Calculated properties

* clean molybdenum (110) surface, reaction MoCl5 → MoCl4* + Cl* at a full inhibitor layer of benzaldehyde (bound by benzaldehyde → C7H5O* + ½ H2; 2.0 per nm²), 10 Pa gas pressure, 1.54 nm² cell: transition-state theory on r²SCAN+rVV10 (remark: not checked against measurements; an upper limit; the inhibitors move aside, over an unknown barrier; with estimated vibrations) log10 of the reaction probability at 400 °C 0.0